Computed values

We ran r2SCAN on tetragonal intermetallic BaRuInGa2 (space group P4/mmm) and found that its interband ε2 (0.5 eV) is 0.37, its interband ε2 (0.75 eV) is 3.2, its interband ε2 (1 eV) is 7.3, its interband ε2 (1.25 eV) is 10, its interband ε2 (1.5 eV) is 11 and its interband ε2 (2 eV) is 17.

We ran r2SCAN on Sc6GeP2Se3 (space group C2/m) and found that its interband ε2 (0.5 eV) is 4.0, its interband ε2 (0.75 eV) is 2.7, its interband ε2 (1 eV) is 3.5, its interband ε2 (1.25 eV) is 6.6, its interband ε2 (1.5 eV) is 7.5 and its interband ε2 (2 eV) is 9.9.